H-terminated Si(110) (apart from the reaction site), band of the Si-H stretch of SiH2 bonded to Cl and Ge (2 modes per cell) at the reacting site before the step SiH2Cl* → SiH* + HCl(g) (at two bonded surface atoms (Ge-SiH2Cl and Ge-H)), cell covering 1.3 square nanometres by GGA-PBEsol -> mean length of the bonds involved in the stretch 1.497 Å
β-Si3N4(0001) with 6.0 NH2 and 6.0 NH per nm², band of the symmetric Mo-Cl stretch of Cl bonded to Mo (one mode per cell) at the reacting site after the step N-H* + MoCl5 → N-MoCl4* + HCl, 1.5 nm² cell by rev-vdW-DF2 (remark: the product may have lower forms) -> mean length of the bonds involved in the stretch 2.355 Å
a-SiO2 with 4.1 surface OH sites per nm², band of the Si-O stretch of OH bonded to Si (mixed with the motion of the slab's own bonds; the higher in wavenumber of 2 such; one mode per cell) at the reacting site before the step O-H* + SiH2I2 → O-SiH2I* + HI, cell covering 1.5 square nanometres by rev-vdW-DF2 (remark: one small patch, and a learned potential made the glass) -> mean length of the bonds involved in the stretch 1.634 Å
surface-hydroxylated α-Al2O3(0001) with bridge-bonded OH at an areal density of 15.3 nm⁻², band of the Al-O stretch of OH bonded to two Al (mixed with the bend of OH bonded to two Al; motion of the slab's own bonds; 5 modes per cell) at the reacting site before the step O-H* + O-HfCl3* → (O)2HfCl2* + HCl (earlier: HfCl4 binds at O-H and loses Cl as HCl), cell covering 1.4 square nanometres by rev-vdW-DF2 -> mean length of the bonds involved in the stretch 1.815 Å